Computed values

| Crystal | Symmetry | Functional | Extinction coefficient κ of the film at a wavelength of 365 nm | n_film(365 nm) |
|---|---|---|---|---|
| Mg24Bi8N7 | Pm-3m | r2SCAN, with independent particles | 2.53 | 3.58 |
| rhombohedral rhenium boride (Re3B) | R-3c | r2SCAN, with independent particles | 3.27 | 3.62 |
| W3MoAl4B4 | Amm2 | r2SCAN, with independent particles | 2.45 | 4.04 |
| Zr6RuOs2 | I4/mmm | r2SCAN, with independent particles | 3.25 | 3.03 |
| tetragonal lithium copper silver antimonide (Li4CuAgSb2) | P-4m2 | r2SCAN+rVV10 with the gap of HSE06, with independent particles | 2.59 | 4.14 |
| rhombohedral yttrium zirconium oxide (Y3ZrO6) | R-3 | r2SCAN with the gap of HSE06, with independent particles | 0.07 | 1.98 |
| monoclinic nickel dioxide | P2/m | r2SCAN with the gap of HSE06, with independent particles | 2.12 | 3.94 |
| hexagonal niobium rhenium nitride (NbRe4N3) | P-6m2 | r2SCAN, with independent particles | 3.06 | 4.04 |
| tetragonal hafnium cobalt rhodium antimonide (Hf2CoRhSb2) | I-42d | r2SCAN with the gap of HSE06, with independent particles | 2.61 | 4.27 |
| 2H-molybdenum diselenide | - | r2SCAN+rVV10 with the gap of HSE06, with independent particles | 2.25 | 3.63 |
| InGaAl2Bi3As | Cm | r2SCAN, with independent particles | 2.49 | 3.88 |
| tetragonal titanium tungsten silicide (TiW3Si8) | P4/mmm | r2SCAN, with independent particles | 2.15 | 4.15 |
| hexagonal titanium monoxide | P63/mmc | r2SCAN+U with the gap of HSE06, with independent particles | 2.01 | 2.30 |
| orthorhombic tungsten molybdenum rhenium carbide (W5Mo4Re3C12) | Amm2 | r2SCAN, with independent particles | 2.47 | 4.02 |
| orthorhombic scandium tin selenide (Sc2SnSe4) | Cmcm | r2SCAN+rVV10 with the gap of HSE06, with independent particles | 1.54 | 3.94 |
| monoclinic titanium tin oxide (Ti3Sn11O7) | C2/m | r2SCAN, with independent particles | 3.02 | 0.82 |